Calculated properties

| Formula | Symmetry | Functional | Result | lab value |
|---|---|---|---|---|
| monoclinic yttrium iridium silicide (Y2Ir2Si) | C2/m | DFT (r2SCAN) | density 9.93 g/cm³; energy above competing phases 103 meV/atom; cohesive energy 6.38 eV/atom; states at Fermi level 0.55 per eV per atom | - |
| monoclinic NiTeO4 | P21/c | r2SCAN+U | density 6.29 g/cm³; energy above competing phases -55 meV/atom | - |
| orthorhombic cesium yttrium zinc telluride (CsYZnTe3) | Cmcm | DFT (r2SCAN) | density 5.02 g/cm³; energy above competing phases -22 meV/atom; cohesive energy 3.50 eV/atom | density 5.229 g/cm³ (orthorhombic, 153 K, X-ray density) |
| orthorhombic titanium selenide (TiSe5) | Cmcm | r2SCAN+D4 | density 4.98 g/cm³; energy above competing phases 5 meV/atom; states at Fermi level 0.01 per eV per atom | - |
| wurtz-stannite Cu2CdSiS4 | - | DFT (r2SCAN) | density 4.30 g/cm³; energy above competing phases -17 meV/atom; cohesive energy 3.80 eV/atom | density 4.27 g/cm³ (orthorhombic, X-ray density) |
| TaIr | Pmma | DFT (r2SCAN) | density 19.55 g/cm³; energy above competing phases 10 meV/atom; cohesive energy 8.18 eV/atom; states at Fermi level 0.71 per eV per atom | - |
| Y2Te3 | Fddd | DFT (r2SCAN) | density 5.26 g/cm³; energy above competing phases -97 meV/atom; cohesive energy 4.71 eV/atom | - |
| rhombohedral Sc3AsTe2 | R-3m | vdW-DF3-opt2 | density 5.54 g/cm³; energy above competing phases 3 meV/atom; states at Fermi level 0.77 per eV per atom | - |